First-principles data

We ran HSE06 on Cr on Ga's site in InGaZnO4 (space group P2/m) (Ga and Zn ordered in rows, charge +2, spin 1/2, about Cs symmetry, nucleus: In with 6 O at 2.14 to 2.40 Å, 3.61 Å from the atom with the most spin) (remark: the isotropic part lacks core polarization) and found that its A(¹¹⁵In) principal value (smallest in magnitude) is 14.6 MHz, its ¹¹⁵In A-tensor principal component (middle in magnitude) is 14.6 MHz and its largest-magnitude principal value of the ¹¹⁵In hyperfine tensor is 15.4 MHz.
When interstitial nitrogen in cubic In2O3 (charge +1, spin 1, about C1 symmetry, nucleus: In with 5 O at 2.07 to 2.22 Å and 1 N at 2.42 Å, 2.42 Å from the atom with the most spin) is calculated with HSE06 (remark: the isotropic part lacks core polarization), the A(¹¹⁵In) principal value (smallest in magnitude) is 9.01 MHz, the ¹¹⁵In A-tensor principal component (middle in magnitude) is 10.1 MHz and the largest-magnitude principal value of the ¹¹⁵In hyperfine tensor is 33.2 MHz.
When an indium–phosphorus divacancy (V_In–V_P) in zinc-blende InP (space group F-43m, #216) (charge +1, spin 1/2, about Cs symmetry, nucleus: In with 4 P at 2.52 to 2.62 Å, 6.36 Å from the atom with the most spin, mean of 2 alike) is calculated with HSE06 (remark: the isotropic part lacks core polarization), the A(¹¹⁵In) principal value (smallest in magnitude) is 30.9 MHz, the ¹¹⁵In A-tensor principal component (middle in magnitude) is 31.3 MHz and the largest-magnitude principal value of the ¹¹⁵In hyperfine tensor is 43.0 MHz.